ZrGe2 on InAs(001)
functional: r2SCAN with HSE06 band edges
remark: this method failed a lab check: a barrier's change between two contacts on one III–V crystal; this method failed a lab check: a barrier's change between two nitrides or other such compounds on Si or Ge
electron Schottky barrier: -0.237 eV
hole Schottky barrier: 0.486 eV

Fm-3m Au(100) on R3m CsGeI3(11-20)
functional: r2SCAN+rVV10 with HSE06 band edges
remark: this method failed a lab check: a barrier's change between two metals on one substrate
electron Schottky barrier: 1.35 eV
hole Schottky barrier: -0.285 eV

Pnma CoB(210)/Pnma SrSnO3(101) interface
functional: r2SCAN+rVV10 with HSE06 band edges
remark: this method failed a lab check: a barrier's change between two metals on one substrate
electron Schottky barrier: 1.41 eV
hole Schottky barrier: 2.16 eV

Mo(110) deposited on corundum-type Al2O3(01−12)
functional: r2SCAN+rVV10 with HSE06 band edges
electron Schottky barrier: 3.68 eV